Computed values

According to r2SCAN with half a core hole, an O atom (neighbours Ga at 1.85 Å (which has 4 O), Zn at 1.97 Å (5 O), In at 2.12 Å (5 O)) in non-crystalline InGaZnO4 (pristine structure from quench run 3, 1 eV line broadening, absolute energy scale set by the measured peak of ZnO) (remark: not checked against measurements; a learned potential made the glass) has a X-ray absorption cross-section σ at O K-edge peak 1 of 3 of 1.25 Mb, a peak absorption cross section at the oxygen K edge (2nd peak out of 3) of 0.81 Mb and an absolute height of the 3rd of 3 oxygen K-edge absorption peaks of 0.57 Mb.